Computed values

* a free-standing (010) film of 6 cation layers cut from polar orthorhombic (Pca21) ZrO2, polar axis c, 2×1 cell, bare: r2SCAN+rVV10 (remark: not checked against measurements) mean nearest-neighbor cation–anion distance in cation layer 1 from the surface (two-face average) 2.069 angstrom, mean nearest-neighbor cation–anion distance in cation layer 2 from the surface (two-face average) 2.142 angstrom, mean nearest-neighbor cation–anion distance in cation layer 3 from the surface (two-face average) 2.145 angstrom
* unsupported (111) nanosheet comprising 5 cationic layers of m-HfO<sub>2</sub> (P21/c), 2 F in place of one O, substitution density 2 per 49 Å² on each surface: r2SCAN+rVV10 (remark: not checked against measurements) mean nearest-neighbor cation–anion distance in cation layer 1 from the surface (two-face average) 2.090 angstrom, mean nearest-neighbor cation–anion distance in cation layer 2 from the surface (two-face average) 2.123 angstrom, mean nearest-neighbor cation–anion distance in cation layer 3 from the surface (two-face average) 2.126 angstrom